compound & system & theory & remark & result \\
\hline
baddeleyite (ZrO2) & Si_i defect & r²SCAN with HSE06 band edges & a lower state may be missing; such peaks were too low in GaN & emission peak if radiative (hole capture at charge +2) 1.67 eV \\
decomposition of adsorbed W(CH3)6 to adsorbed W(CH2)(CH3)5 and adsorbed H on silicon-terminated tetragonal WSi2(112) with 14.5 extra silicon atoms preadsorbed per square nanometer & slab area 1.24 × 10⁻¹⁴ cm² per cell & RPBE//rev-vdW-DF2 & an adsorbed state may be short-lived; the search may have missed a lower arrangement of the layer; a lower path, on which other bonds change too, may exist; the barrier may be too low, as DFT didn't follow the whole path; the reactant is unbound in this method, so this means little & activation barrier from the adsorbed reactant 1.43 eV \\
splitting of CH2NH2* into co-products CH2* and NH2* on the (111) face of platinum & - & RPBE//rev-vdW-DF2 & not checked against measurements & reaction energy (each species adsorbed separately) 0.66 eV \\
protolytic elimination of HBr from TiBr4 + CH3SH to form Ti(CH3S)Br3 in the gas phase & - & transition-state theory with Eckart tunneling on CCSD(T)//ωB97X-D3(BJ) & the same calculation in ωB97M-V missed its lab check on rates; its basis overbinds saddles with such heavy atoms, so the barrier is probably too low & log10 of the rate constant in cm³ molecule⁻¹ s⁻¹ (100 °C, high-pressure limit) -25.2; log10 of the rate constant in cm³ molecule⁻¹ s⁻¹ (200 °C, high-pressure limit) -22.8; log10 of the rate constant in cm³ molecule⁻¹ s⁻¹ (300 °C, high-pressure limit) -21.2; log10 of the rate constant in cm³ molecule⁻¹ s⁻¹ (400 °C, high-pressure limit) -20.0 \\